r2SCAN predicts that HfSn3O8 (P-42m) has a CBM effective mass of 0.26 m_0.